DFT results

1. HfWCoSi2 [I-4m2], +3% biaxial (001) strain at constant perpendicular cell length: PBEsol density of states within about 0.2 eV of the Fermi level 0.990 states/eV per atom, spin polarisation near the Fermi level -34.89 %, largest spin moment on one atom 0.666 μB, mean in-plane stress, positive in tension 10.29 GPa
2. dicalcium nitride [R-3m]: rSCAN density of states within about 0.2 eV of the Fermi level 0.277 states/eV per atom, mean Fermi velocity 5.013 10⁵ m/s
3. CdZn4Se5 [I-4m2]: PBE formation energy -0.6 eV/atom
4. vanadium disulfide, ultrathin sheet, biaxial strain ε∥ = +2.4%: PW91 spin polarisation near the Fermi level 0.51 %, mean in-plane stress, positive in tension 2.045 N/m
5. GeMoCSn [R3m]: LDA density of states within about 0.2 eV of the Fermi level 0.793 states/eV per atom, mean Fermi velocity 4.097 10⁵ m/s
6. InSn4 [Ccce]: PW91 (remark: doubtful: it includes the strain energy of another functional's geometry) formation energy 0.1 eV/atom
7. B3P2N, sheet: HSE06@PBE calculated band gap 1.5 eV
8. Pb2HfSnO6 [Pmm2]: PBE+U calculated band gap 2.0 eV
9. TiVO4 [P2_1/c]: LDA density of states within about 0.4 eV of the Fermi level 0.444 states/eV per atom, spin polarisation near the Fermi level 77.75 %, largest spin moment on one atom 0.879 μB
10. In2TiMoO6 [P4/mmm]: AM05 volume 12 Å³/atom
11. LuZnTlC2 [P-4m2]: PBE formation energy 0.8 eV/atom
12. SnSi4C5 [I-4m2]: PBE (remark: doubtful) hole mass (harmonic mean over directions) 0.531 m_e
13. Rb5NaSe3 [P-62m]: PBE volume 43 Å³/atom
14. O3-NaScO2: PBEsol formation energy -2.9 eV/atom
15. GeY2S4 [I-4m2], +2.25% uniaxial strain along [001]: revPBE calculated smallest direct gap 1.296 eV
16. Ga2AlN3 [I-4m2]: PBEsol elastic constant C33 272.1 GPa, elastic constant C44 159.5 GPa, Poisson's ratio (Hill average) 0.260, Vickers hardness (empirical estimate) 16.62 GPa, longitudinal speed of sound in a polycrystal 8.070 km/s, transverse speed of sound in a polycrystal 4.594 km/s